We ran DFT-r2SCAN on GeC₇ (space group #215) ((001) biaxial strain, ε = -0.5%) and found that its hole effective mass (harmonic mean over directions) is 0.328 mₑ, its strain-induced change in total energy is 0.908 meV/atom and its mean in-plane stress σ_∥ (positive = tensile) is -4.106 GPa.

We ran optB88-vdW on ordered W₀.₅Mo₀.₅S₀.₇₅Te₁.₂₅ (space group #6) ([100] axis strained uniaxially by +0.75%) and found that its hole effective mass (harmonic mean over directions) is 1.753 mₑ, its strain-induced change in total energy is 0.544 meV/atom and its uniaxial stress σ (positive in tension) is 0.963 GPa.

We ran DFT-r2SCAN on a two-dimensional (2D) nanosheet of gallium(II) telluride (GaTe) (remark: doubtful) and found that its hole effective mass (harmonic mean over directions) is 1.750 mₑ.

When ordered Zr₀.₂₅Ti₀.₇₅O₂ (space group #8) ((010) biaxial strain, ε = +3%) is calculated with DFT-PBEsol, the hole effective mass (harmonic mean over directions) is 2.291 mₑ, the strain-induced change in total energy is 16.32 meV/atom and the mean in-plane stress σ_∥ (positive = tensile) is 6.958 GPa.

When SnGe₂N₄ (space group #6) ([100] axis strained uniaxially by -1.5%) is calculated with DFT-PBE (remark: doubtful), the hole effective mass (harmonic mean over directions) is 2.275 mₑ.

When ordered Si₀.₆₂₅Ge₀.₃₇₅ (space group #215) ((111) biaxial strain, ε = +1.2%) is calculated with GLLB-SC, the hole effective mass (harmonic mean over directions) is 0.179 mₑ.

When GeZrO4 (space group Pmmn) is calculated with DFT-PBEsol, the hole effective mass (harmonic mean over directions) is 1.668 mₑ.

We ran PBE+rVV10L on ordered AlSe₀.₇₅S₀.₂₅ (space group #156) and found that its hole effective mass (harmonic mean over directions) is 0.451 mₑ.